Simulation summary

r2SCAN+rVV10 predicts that the band of the Si-O stretch of O bonded to Ga and Si (one mode per cell) at the reacting site after the step O-SiMe3* + GaMe3 → O-GaMe2* + SiMe4 (earlier: SiMe3(NMe2) binds at O-H and loses NMe2 as HNMe2) on OH-terminated α-cristobalite SiO₂(101) with 4.9 single Si-OH groups per nm² (1.6 nm² supercell) (remark: such values missed their lab check in r2SCAN+rVV10; the product may have lower forms) has a band position (harmonic approximation) of 1026 cm-1 and a harmonic vibrational frequency upon H-to-D isotopic substitution of 1026 cm-1.